Simulation summary

At the r²SCAN+rVV10//rev-vdW-DF2 level, SiCl2OC(CH3)(CHC(CH3)(O))(a) fragmentation to acac(a) + SiCl2(a) on (011)-oriented, Si-terminated RhSi (MnP type, axes chosen so that b < a < c) (acac: acetylacetonate) (remark: the same calculation in rev-vdW-DF2 missed its lab check; the saddle has no imaginary mode on a rigid slab) shows an activation barrier relative to the adsorbed reactant of 1.08 eV.